| crystal | case | method | remark | ionization potential (IP) [eV] |
|---|---|---|---|---|
| SnHgSe2 | two-dimensional crystal | LDA | doubtful | 5.63 |
| CdZnF4 | two-dimensional crystal, +3.6% uniaxial strain along a shortest lattice vector, other dimensions held | LAK | - | 9.09 |
| Sb2SeTe2 | sheet, -0.8% biaxial strain in its plane | HSE06@PBE | doubtful | 4.87 |
| antimony(III) sulfide | two-dimensional crystal, -2% uniaxial strain in its plane, at right angles to a shortest lattice vector | PBEsol | - | 5.37 |
| InGa5Te6 | two-dimensional crystal, +2.4% biaxial strain in its plane | PBE0@PBE | - | 5.89 |
| PbSe | sheet | LDA | - | 4.50 |
| Sb2Te3 | sheet | PBE | - | 4.92 |
| W2Mo2Se3STe4 | two-dimensional crystal | PBEsol | doubtful | 5.56 |
| Pt3SeS5 | two-dimensional crystal, +0.75% biaxial strain in its plane | RPBE | doubtful | 6.10 |
| GaSe | sheet, on the lattice of GaS | PBEsol+D3(BJ) | - | 5.58 |
| MoS2 | sheet, -2% uniaxial strain along a shortest lattice vector | PBE | - | 5.92 |
| tin(II) sulfide | two-dimensional crystal, -1.5% biaxial strain in its plane | r²SCAN | doubtful: it relaxed to a cell whose proportions differ from the given one's by over 8% | 4.95 |
| SbAsN2 | two-dimensional crystal | LAK | - | 5.10 |
| NbReS4 | two-dimensional crystal, +1.6% biaxial strain in its plane | LDA | - | 5.87 |
| indium(II) selenide | two-dimensional crystal, +2% biaxial strain in its plane | LDA | - | 5.61 |
| tungsten sulfide selenide | two-dimensional crystal, +2.25% uniaxial strain along a shortest lattice vector, other dimensions held | PBE | doubtful | 5.27 |
| ZnBi2Te4 | two-dimensional crystal, +2.4% biaxial strain in its plane | LDA | - | 5.29 |
| GeSe | sheet, -1% biaxial strain in its plane | r²SCAN | doubtful | 6.00 |
| molybdic oxide | two-dimensional crystal, -0.75% biaxial strain in its plane | PBE+SOC | - | 8.11 |
| ZnCdP2S6 | two-dimensional crystal, -1% biaxial strain in its plane | PBE | - | 6.15 |
| In2TeSe | two-dimensional crystal | PBEsol | doubtful | 5.31 |
| BiAs5Se2Te7 | two-dimensional crystal | LDA | - | 5.26 |
| Sn2SbPCl2 | sheet | PBEsol+D3(BJ) | doubtful | 5.19 |
| GeMoTe3 | two-dimensional crystal | r²SCAN | doubtful | 5.17 |
| W2S3Se | two-dimensional crystal | PBEsol | doubtful | 5.37 |
| ZrHf2S6 | two-dimensional crystal | optB86b-vdW | - | 6.46 |
| platinum(IV) selenide | two-dimensional crystal, +0.75% biaxial strain in its plane | PBEsol+SOC | - | 5.58 |
| In4TeSeS2 | two-dimensional crystal | PBE | doubtful | 5.93 |
| platinum(IV) sulfide | two-dimensional crystal, +4% biaxial strain in its plane | PBE | - | 6.26 |
| Hf4P2Se3SCl2 | two-dimensional crystal | HSE06@PBE | doubtful | 5.51 |
| Ga6Se5S | two-dimensional crystal | rev-vdW-DF2 | doubtful | 6.03 |
| BiSbTe3 | two-dimensional crystal | HSE06@PBE | - | 5.45 |